Calculated properties

At the AM05 level, UAl2 (space group Fd-3m) shows a magnetization M of 0.7 μ_B/atom.